Calculations on NaCl-type strontium telluride (+2.4% biaxial strain in the (110) plane) with DFT (PBEsol) (remark: doubtful) yield an average electron effective mass of 0.34 m0.
Calculations on Pt (platinum) with DFT (PBE) yield a density of states within about 0.2 eV of the Fermi energy of 1.873 states/eV per atom and a mean Fermi speed of 4.070 10⁵ m/s.
With DFT (LDA), we obtain for ω-titanium (at 6 GPa) (remark: doubtful: the average over energy may be far from the value at the Fermi level itself, and can even change the other way) a density of states within about 0.2 eV of the Fermi energy of 0.946 states/eV per atom.
With DFT (r2SCAN), we obtain for CNNaO (R3m, No. 160) (+0.5% biaxial strain in the (0001) plane) a directional harmonic mean hole mass ⟨1/m$_{h}$*⟩⁻¹ of 2.348 m0, a strain energy of 0.007 meV atom⁻¹ and an avg. in-plane stress (+ = tension) of 0.236 GPa.